Calculated properties

formula & symmetry & system & method & remark & result \\
\hline
Ir12Co2Ni & I4/m & - & r²SCAN & doubtful & V/N 13.7 Å³/atom \\
hexagonal La2O2S & P-3m1 & +4.5% biaxial strain in the (0001) plane, other dimensions held & B3PW91 & - & theoretical electronic band gap 4.41 eV \\
SnSi6CGe6 & R3m & - & MACE-MPA-0 (machine-learned potential) & - & modulus of rigidity (Hill average) 34.39 GPa; Young's modulus (Voigt–Reuss–Hill average) 89.35 GPa; elastic stiffness c11 125.3 GPa; elastic stiffness c12 48.63 GPa; elastic stiffness c13 43.77 GPa; elastic stiffness c33 144.0 GPa \\
Rh6CuNiAl4 & No. 139 & - & PBEsol & - & V/N 12.9 Å³/atom \\